| Formula | Case | Method | Remark | Unrelaxed work of separation at the weakest rigid cut [J/m^2] | Relaxed W$_{sep}$, weakest rigid-cut plane [J/m^2] | Rigid work of separation (between the lower CoSi2 and the TaN) [J/m²] | Rigid work of separation (between the TaN and the upper CoSi2) [J/m²] |
|---|---|---|---|---|---|---|---|
| Si-terminated fluorite CoSi2(111) / about 10 Å of melt-quenched TaN / Si-terminated fluorite CoSi2(111) junction | the lowest in energy of 3 small samples, listed from the bottom up, close-packed rows parallel, the two leads aligned | PBEsol | the same calculation in r2SCAN missed its lab check; a learned potential made the glass | 3.53 | 2.94 | 3.53 | 4.46 |